Simulation summary

tetragonal Sr8P5F (space group I-4) by r2SCAN+rVV10 => formation enthalpy -1.56 eV/atom
monoclinic Sn2Zn2As3N (space group C2) by r2SCAN => formation enthalpy -0.13 eV/atom
tetragonal CdAg2GeTe4 (space group I-42m) by r2SCAN+rVV10 => formation enthalpy -0.17 eV/atom
orthorhombic Li5CrCl8 (lithium chromium chloride) (space group Cmmm) by r2SCAN+U => formation enthalpy -1.88 eV/atom
Ga2Al2As2O9 (space group Pbam) by r2SCAN => formation enthalpy -2.23 eV/atom
Mn2Ge3O8 (space group C2/m) by r2SCAN+U => formation enthalpy -1.97 eV/atom
antifluorite Na2O by r2SCAN => formation enthalpy -1.36 eV/atom [experiment: formation enthalpy = -99.4 kcal/mol (anti-fluorite, 298 K)]
InAsSe3 (space group Cmc21) by r2SCAN+rVV10 => formation enthalpy -0.40 eV/atom
tetragonal W2K4OCl10 (space group I4/mmm) by r2SCAN+U+rVV10 => formation enthalpy -1.77 eV/atom
triclinic ScZr9O20 (scandium zirconium oxide) (space group P1) by r2SCAN => formation enthalpy -3.62 eV/atom
orthorhombic SrAg2O3 (strontium silver oxide) (space group Pmmn) by r2SCAN => formation enthalpy -1.13 eV/atom
BaMgB2O5 (space group P21/c) by r2SCAN => formation enthalpy -2.93 eV/atom
monoclinic CuH2Se2O6 (space group P21/c) by r2SCAN+rVV10 => formation enthalpy -0.89 eV/atom
cubic Mg6ZrO8 (magnesium zirconium oxide) (space group Fm-3m) by r2SCAN => formation enthalpy -2.99 eV/atom
rhombohedral La2MgNiO6 (lanthanum magnesium nickel oxide) (space group R-3) by r2SCAN+U => formation enthalpy -2.83 eV/atom
rhombohedral Y3BiO6 (yttrium bismuth oxide) (space group R-3) by r2SCAN => formation enthalpy -3.15 eV/atom
monoclinic Ca2NbVO6 (calcium niobium vanadium oxide) (space group P21/c) by r2SCAN+U => formation enthalpy -3.17 eV/atom
SiO2 (space group R-3) by r2SCAN => formation enthalpy -3.01 eV/atom [experiment: SiO2 (amorphous, vitreous): formation enthalpy = -903.49 kJ/mol, or -3.1213 eV/atom (298 K)]
ZnBeS2 (space group Pna21) by r2SCAN => formation enthalpy -1.09 eV/atom
orthorhombic MgZnPdO4 (magnesium zinc palladium oxide) (space group Imma) by r2SCAN => formation enthalpy -1.59 eV/atom
wurtzite CuI (space group P63mc) by r2SCAN+rVV10 => formation enthalpy -0.17 eV/atom [experiment: CuI (F-43m): formation enthalpy = -67.8 kJ/mol (298.15 K)]
triclinic C6H10N4O8S2Zn (space group P-1) by r2SCAN+rVV10 => formation enthalpy -0.62 eV/atom
tetragonal AgLaOTe (space group P4/nmm) by r2SCAN => formation enthalpy -2.11 eV/atom
orthorhombic YAlTiO5 (yttrium aluminum titanium oxide) (space group Pbam) by r2SCAN => formation enthalpy -3.56 eV/atom